Computed values

rhombohedral NaIrSe<sub>2</sub> in R-3m by r²SCAN+rVV10 → magnetization M 0.0 Bohr magnetons per atom